| Formula | System | Theory | Remark | Core-level C 1s binding-energy shift (relative to C bonded to H, O and 2 C in gaseous Hf(OiPr)4) [eV] |
|---|---|---|---|---|
| α-cristobalite SiO2(101) slab with single (Q3) silanols at a coverage of 4.9 nm⁻² | C atom (in C6H15HfO3; bonded to H, O and 2 C; one of 2 alike) of the adsorbed product of the step O-Hf(OiPr)3* + H2O → O-Hf(OH)(OiPr)2* + iPrOH (earlier: Hf(OiPr)4 monomer binds at O-H and loses OiPr as iPrOH), surface coverage 0.61 nm⁻² | HSE06 ΔSCF on r2SCAN+rVV10 geometries | not checked against measurements; the product may have lower forms | 0.22 |